First-principles data

hexagonal ordered InTe0.5Se0.5 (P-6m2)
functional: r2SCAN+rVV10
crystal density: 5.58 g/cc
energy above the lowest-energy combination of other phases: 19 meV/atom
cohesive energy: 3.15 eV/atom

tetragonal Ga4GeSb2Te (I-42m)
functional: DFT-r2SCAN
crystal density: 5.42 g/cc
energy above the lowest-energy combination of other phases: 5 meV/atom
cohesive energy: 3.06 eV/atom

monoclinic ZnAl2Se2S2 (C2)
functional: r2SCAN+rVV10
crystal density: 3.66 g/cc
energy above the lowest-energy combination of other phases: 18 meV/atom
cohesive energy: 4.04 eV/atom

monoclinic Bi2MnPdO6 (C2/c)
functional: r2SCAN+U
crystal density: 8.96 g/cc
energy above the lowest-energy combination of other phases: 106 meV/atom

orthorhombic Na3Pd2O4 (Cmcm)
functional: DFT-r2SCAN
crystal density: 4.52 g/cc
energy above the lowest-energy combination of other phases: 68 meV/atom
cohesive energy: 3.64 eV/atom

orthorhombic Sc2Pt4Al3 (Cmce)
functional: DFT-r2SCAN
crystal density: 10.62 g/cc
energy above the lowest-energy combination of other phases: 31 meV/atom
cohesive energy: 5.82 eV/atom
total density of states (TDOS) at EF: 0.41 per eV per atom

triclinic Na5Fe3Sb2O10 (P1)
functional: r2SCAN+U
crystal density: 4.84 g/cc
energy above the lowest-energy combination of other phases: 65 meV/atom

trigonal Ba3SrNb2O9 (P-3m1)
functional: DFT-r2SCAN
crystal density: 5.86 g/cc
energy above the lowest-energy combination of other phases: 8 meV/atom
cohesive energy: 6.25 eV/atom

BiMn2O6 (P-31m)
functional: DFT-r2SCAN
crystal density: 6.88 g/cc
energy above the lowest-energy combination of other phases: -7 meV/atom
cohesive energy: 4.60 eV/atom
total density of states (TDOS) at EF: 0.10 per eV per atom

NbS3-I (P-1), no spin
functional: r2SCAN+rVV10
crystal density: 4.09 g/cc
cohesive energy: 4.95 eV/atom
expt.: NbS3 (distorted ZrSe3 type, P-1): density 4.143 g/cm³

olivine-type Mn2SiS4
functional: DFT-r2SCAN
crystal density: 3.21 g/cc
energy above the lowest-energy combination of other phases: -5 meV/atom
cohesive energy: 4.25 eV/atom
expt.: Mn2SiS4 (phase not stated): density 3.17 g/cm³ (orthorhombic, X-ray density)

rhombohedral Tb7MnI12 (R-3)
functional: DFT-r2SCAN
crystal density: 5.85 g/cc
energy above the lowest-energy combination of other phases: -11 meV/atom

SbTeS (C2/m)
functional: r2SCAN+rVV10
crystal density: 5.43 g/cc
energy above the lowest-energy combination of other phases: 45 meV/atom
cohesive energy: 2.96 eV/atom

tetragonal Sc10Tl4O3 (I4/mmm)
functional: DFT-r2SCAN
crystal density: 6.88 g/cc
energy above the lowest-energy combination of other phases: 6 meV/atom
cohesive energy: 4.75 eV/atom
total density of states (TDOS) at EF: 0.64 per eV per atom

monoclinic Ag5Au5Zn2 (C2/m)
functional: DFT-r2SCAN
crystal density: 13.59 g/cc
energy above the lowest-energy combination of other phases: 22 meV/atom
cohesive energy: 2.97 eV/atom
total density of states (TDOS) at EF: 0.26 per eV per atom

GeO (P212121)
functional: DFT-r2SCAN
crystal density: 4.77 g/cc
energy above the lowest-energy combination of other phases: 190 meV/atom
cohesive energy: 4.53 eV/atom